First-principles data

r2SCAN+rVV10 run on CaHI (P4/nmm, no. 129) finished: electron density-of-states effective mass = 0.84 m0, effective DOS Nc (T = 300 K) = 1.9e+19 cm⁻³, energy offset of the second conduction band from the first = 0.00 eV, effective mass of holes = 0.74 m0, density of states effective mass of holes = 1.1 m0, 300 K effective density of valence-band states NV = 2.9e+19 cm⁻³
DFT (r2SCAN) run on Cu2Al6O5(BO3)4 (Cm) finished: electron density-of-states effective mass = 18 m0, effective DOS Nc (T = 300 K) = 1.9e+21 cm⁻³, E(next same-spin CB) − E(lowest CB) = 0.17 eV, density of states effective mass of holes = 18 m0, 300 K effective density of valence-band states NV = 2e+21 cm⁻³, energy separation to the next valence band of the same spin = 0.06 eV
r2SCAN+rVV10 run on CaAuScTe3 (P21/m, no. 11) finished: electron density-of-states effective mass = 0.62 m0, effective DOS Nc (T = 300 K) = 1.2e+19 cm⁻³, energy offset of the second conduction band from the first = 0.22 eV, effective mass of holes = 0.24 m0, density of states effective mass of holes = 0.45 m0, 300 K effective density of valence-band states NV = 7.6e+18 cm⁻³
r2SCAN+U run on FrEuMo2O8 (P-3m1) finished: electron density-of-states effective mass = 6.1 m0, effective DOS Nc (T = 300 K) = 3.8e+20 cm⁻³, E(next same-spin CB) − E(lowest CB) = 3.32 eV, spin splitting between the conduction band edges = 3.44 eV, effective mass of holes = 23 m0, density of states effective mass of holes = 12 m0
DFT (r2SCAN) run on Cu3O2(SO4) (P21, no. 4) finished: electron density-of-states effective mass = 9.4 m0, effective DOS Nc (T = 300 K) = 7.2e+20 cm⁻³, E(next same-spin CB) − E(lowest CB) = 0.00 eV, effective mass of holes = 24 m0, density of states effective mass of holes = 21 m0, 300 K effective density of valence-band states NV = 2.5e+21 cm⁻³
r2SCAN+rVV10 run on Li3Mg5GeBi3 (R3m, no. 160) finished: electron density-of-states effective mass = 0.72 m0, effective DOS Nc (T = 300 K) = 1.5e+19 cm⁻³, energy offset of the second conduction band from the first = 0.34 eV, effective mass of holes = 0.41 m0, density of states effective mass of holes = 1.2 m0, 300 K effective density of valence-band states NV = 3.5e+19 cm⁻³
DFT (r2SCAN) run on KNa2YSi6O15 (Imma) finished: electron density-of-states effective mass = 0.51 m0, effective DOS Nc (T = 300 K) = 9.1e+18 cm⁻³, energy offset of the second conduction band from the first = 1.77 eV, effective mass of holes = 3.4 m0, density of states effective mass of holes = 6.5 m0, 300 K effective density of valence-band states NV = 4.2e+20 cm⁻³
DFT (r2SCAN) run on Ac2ZrP2N6 (R-3m) finished: electron density-of-states effective mass = 1.3 m0, effective DOS Nc (T = 300 K) = 3.5e+19 cm⁻³, energy offset of the second conduction band from the first = 0.00 eV, effective mass of holes = 0.77 m0, density of states effective mass of holes = 0.86 m0, 300 K effective density of valence-band states NV = 2e+19 cm⁻³